compound	symmetry	case	theory	remark	result
reaction CCHCHCHC* → CHCHCHC* + C* on Ru/Si-terminated CsCl-type RuSi(110) precovered with 14.4 Si per nm²	-	0.97 nm² cell	harmonic transition-state theory on rev-vdW-DF2	this method missed its lab check on clean surfaces' barriers; the surface itself rearranges; the barrier may be too high, as the path starts above the reactants' lowest state; the layer rearranges into a higher form than its reference, and a lower one may exist	200 °C forward rate constant, log10(k/s⁻¹) -4.7; 300 °C forward rate constant, log10(k/s⁻¹) -1.6; 400 °C forward rate constant, log10(k/s⁻¹) 0.6; 300 °C reverse rate constant per site at unit coverages, log10(k/s⁻¹) 4.3
third intermediate in the aqueous cleavage of the Si-Si bond of Si(OH)3-SiF3 (a cluster model of silicon) by OH⁻	-	3 further explicit waters, etchant at 1 mol/L, associative path; at this point: with the bond broken and a new group on the center	ωB97M-V/SMD//B3LYP-D4	-	IAO-derived charge of the silicon center 1.88 e; partial charge on the leaving silicon from intrinsic atomic orbital analysis 1.03 e
zirconium orthosilicate	I41/amd	complex formed by fluorine at the oxygen position and nitrogen at the oxygen position, charge -1, spin 1/2, about Cs symmetry, nucleus: Si with 4 O at 1.61 to 1.63 Å, 3.67 Å from the atom with the most spin, mean of 2 alike	DD-PBE0 on HSE06 geometries	this charge is never the stable one	atomic spin population (Voronoi partitioning) 0.005 electrons
bare amorphous Al2O3	-	C atom (in C2H5; bonded to 2 H and C, and to Al of the surface) of reacted ZnEt2 (split into C2H5Zn (on O) and C2H5 (on Al)), coverage 0.90 per nm²	PBEsol ΔSCF on r2SCAN+rVV10 geometries	its lab check passed, but had no case like this; one small patch, and a learned potential made the glass; other products may be lower	C 1s core ionization energy (relative to the vacuum level of the surface with no adsorbate, calibrated using one experimental peak) 289.05 eV
aluminum nitride	-	complex formed by sulfur at the nitrogen position and zinc at the aluminum position, charge +1, spin 1/2, about Cs symmetry, nucleus: Zn with 3 N at 1.91 to 2.14 Å and 1 S at 2.23 Å, part of the defect, 2.14 Å from the atom with the most spin	PBEsol on HSE06 geometries	the sign means little, as η is near 1	C_Q(⁶⁷Zn) -37.4 MHz
InP (F-43m) with Ca replacing 3.12% of the In atoms (6.1×10²⁰ cm⁻³)	-	periodic array of neutral dopants, at the undoped r2SCAN+rVV10 lattice, no spin-orbit coupling	HSE06 on r2SCAN geometries	this method missed its lab check	shift of the absorption edge to higher energy 0.360 eV; free-hole optical mass m_opt 0.574 m0; Drude plasma frequency 1.21 eV
Ni2Si	Pnma	Br migration by the interstitial mechanism, at rest Br takes a site of Si and pushes that atom out, at the highest saddle for diffusion along [010], Br next to 7 Ni and 2 Si, host Ni/Si displaced off the lattice sites	r2SCAN	-	d_min(Br-Ni) 2.19 Å; d_min(Br-Si) 2.28 Å; Br–vacancy distance (vacancy on the nearest ideal Si site) 0.90 Å; shortest Br–V_Ni distance 1.5 Å
bare WC(0001), ending in W	-	ordered monolayer of the thiol C8H18S (R-SH → RS* + ½ H2, R = octyl), 5.47 molecules per nm², 2 per cell	optB88-vdW on rev-vdW-DF2 geometries	this kind of calculation missed its lab check; such changes were mostly too negative; noisy by about 0.05 eV	work function difference (coated minus uncoated) -2.34 eV
the aqueous cleavage of the Si-C bond of SiF3-C6H5 (a cluster model of a low-k film, as made or after a plasma) by F⁻	-	3 further explicit waters, etchant at 1 mol/L, an alternative to the lowest path found, associative path	ωB97M-V/C-PCM//B3LYP-D4	this method missed its lab check; rough, as a constrained structure stands in for a saddle	ΔG‡(25 °C, largest rise from reactants or any earlier minimum) 118.2 kJ/mol
bixbyite In2O3	Ia-3	Sn on In's site next to a vacancy of In, on the In site with 6 O neighbours at a mean 2.18 Å and the In site with 6 O neighbours at a mean 2.19 Å, net spin 1 μB at charge -1 and 0 μB at charge -2, in a metastable form at charge -2	HSE06	one charge is never the lowest (negative U); the host also self-traps holes; such barriers missed their lab check, and real ones can be far lower	Marcus-theory energy barrier to hole capture, initial charge -2 0.10 eV
OH-terminated α-cristobalite SiO2(101) with 4.9 single Si-OH groups per nm²	-	band of the bend of OH bonded to Hf (the lower in wavenumber of 2 such; one mode per cell) at the reacting site after the step O-Hf(NEtMe)(OH)2* + H2O → O-Hf(OH)3* + HNEtMe (earlier: Hf(NEtMe)4 binds at O-H and loses NEtMe as HNEtMe, then H2O replaces the grafted group's NEtMe with OH, releasing HNEtMe (twice)), 1.6 nm² cell	PBEsol	such values missed their lab check in r2SCAN+rVV10; the product may have lower forms; less sure, as it couples to atoms that were held	harm. freq. 644 cm-1
amorphous In-Ga oxide (In:Ga = 1:2)	-	O atom (bonded to 2 In and 2 Ga; 3.38 Å from the defect) at interstitial H (charge -1; as H on metal; nearest metals Ga at 1.6 Å, In at 2.1 Å, Ga at 2.8 Å, Ga at 2.8 Å and Ga at 2.8 Å)	HSE06 on r2SCAN geometries	such values missed their lab check; a learned potential made the glass; usually not the lowest form at this charge; the sign means little, as η is near 1	oxygen-17 quadrupolar coupling C_Q 2.42 MHz